First-principles data

| crystal | symmetry | case | method | remark | result |
|---|---|---|---|---|---|
| SnSi3O8 | Cmmm | on the lattice of GeSi3O8 | HSE06 | - | calculated energy band gap 6.7 eV |
| AsSeCl | P3m1, trigonal | - | r2SCAN+D3(BJ) | - | CBM effective mass 0.30 mₑ |
| Sn2Ge4SiC | Fmm2, orthorhombic | +0.8% [001] uniaxial strain | GFN1-xTB (tight binding) | without LO-TO splitting | highest Γ-point phonon frequency 503 cm^-1 |
| TiSi2C3 | P3m1, trigonal | - | r²SCAN | - | softest optical mode frequency at q = 0 (negative if unstable) 141.8 cm^-1 |
| LuBrI2 | P21/m, monoclinic | (010) in-plane biaxial strain of -0.75% | r2SCAN+D3(BJ) | - | largest I–ligand distance in the first coordination shell 3.026 Å; perpendicular strain ε⊥ along the (010) normal 0.159 % |
| TaSi4C5 | P3m1, trigonal | - | HSE06 | - | softest optical mode frequency at q = 0 (negative if unstable) 65.32 cm^-1 |
| KInO2 | P63/mmc | - | SevenNet-0 (machine-learned potential) | - | compression modulus 84 GPa |
| MoSSe | Cm, monoclinic | (100) in-plane biaxial strain of +2.25% | r2SCAN+D3(BJ) | - | strain energy Es 14.76 meV/atom; average in-plane stress (σxx + σyy)/2 (tensile > 0) 5.313 GPa |
| Pd-Cu compound PdCu | R-3m, rhombohedral | - | r2SCAN+D3(BJ)-ATM | - | DOS within ~0.2 eV of EF 0.438 states/eV per atom; average vF 6.568 10⁵ m/s; intraband plasma frequency ωp (isotropic average) 6.765 eV; intraband plasma energy for polarisation parallel to the basal plane 7.053 eV; free-carrier plasma energy in the c direction 6.148 eV; mean ρ0 × λ over crystal directions 8.304 10⁻¹⁶ Ω m² |
| Mg-Rh-Al compound Mg2RhAl3 | R-3m, rhombohedral | - | PET-MAD-S 1.6 (machine-learned potential) | - | ΔHf -0.5 eV atom⁻¹ |
| TiAgZnCd | P4mm | - | optB86b-vdW | - | DOS within ~0.2 eV of EF 0.708 states/eV per atom; average vF 3.992 10⁵ m/s |
| La-Ag-Sn compound LaAgSn | F-43m, cubic | - | PBEsol | - | ΔHf -0.6 eV atom⁻¹ |